r²SCAN+rVV10 predicts that the (110) surface of KGe2N3 (Cmc21) has an EA (semi-local DFT) of 1.33 eV and a VBM depth below vacuum (semi-local functional) of 3.69 eV.
hybrid DFT (HSE06) predicts that InAsSe (Pnma, no. 62) has a computed E$_{gap}$ of 1.2 eV.
DFT (r2SCAN) predicts that a Rh$_{3}$Pd(203) slab (P4/mmm, no. 123) has a surface formation energy of 2.2 J/m^2.
DFT (r2SCAN) gives a Co$_{3}$In$_{2}$O$_{8}$(001) slab (C2/m, no. 12) a surface formation energy of 1.5 J/m^2.
DFT (r2SCAN) gives Gd$_{2}$NiRu$_{3}$ (P6$_{3}$/mmc, no. 194) a bulk modulus B of 158 GPa.
DFT (r2SCAN) gives an InGa$_{2}$Sb$_{3}$(010) slab (Cc, no. 9) (remark: on (010), C next to Ga, H to Ga and Sb) an activation barrier E$_{a}$ for CH$_{4}$(ads) dissociation calculated with the r2SCAN functional of 1.95 eV, a dissociative adsorption barrier of gas-phase CH$_{4}$ (r2SCAN) of 1.863 eV, a r2SCAN final-state (FS) energy of CH$_{4}$ split into neighbouring adsorbates of 0.83 eV and a r²SCAN transition state energy for dissociative chemisorption of CH$_{4}$ of 1.86 eV.
hybrid DFT (HSE06) gives K$_{2}$ZnGe$_{2}$O$_{6}$ (C222$_{1}$, no. 20) a computed minimum vertical gap between the valence and conduction bands of 4.81 eV.
r²SCAN, calibrated gives FeCo$_{3}$B$_{4}$ (Pm, no. 6) (element: Fe) a Fe-57 chemical isomer shift of 0.24 mm/s.